Calculated properties

c-BN, Cr-for-B substitution, charge -1, spin 2, about Cs symmetry, nucleus: B with 4 N at 1.50 to 1.59 Å, 2.59 Å from the atom with the most spin by DD-PBE0 on HSE06 geometries → isotropic hyperfine parameter a for ¹¹B 2.34 MHz, axial part b of the boron-11 hyperfine tensor (where A∥ = a + 2b) 1.25 MHz, Voronoi spin population of the atom 0.013 electrons